Calculated properties

formula; space group; method; log moment slope with log volume; hydrostatic bulk modulus [GPa]
rhombohedral Fe17 Gd2 N3; No. 166; r2SCAN; 0.50; 152
monoclinic Cr3Se4; No. 12; r2SCAN; 0.36; 69.6
orthorhombic Fe3 Ni3 Pt2; No. 47; r2SCAN; 0.51; 209
orthorhombic B4 Co2 La2 Rh3; No. 69; r2SCAN; 4.16; 184